| formula | symmetry | case | functional | remark | d(Ru–C) for the 3 closest C atoms [Å] | interatomic distance r(Ru–C) to the 4th closest C atom [Å] |
|---|---|---|---|---|---|---|
| 4H-silicon carbide | P6_3mc | Ru_Si center, 4H polytype, hexagonal (h) Si site, charge +1, 1 unpaired electron | DFT-r2SCAN | rough, as its electronic state depends on the k-points | 1.97 | 1.98 |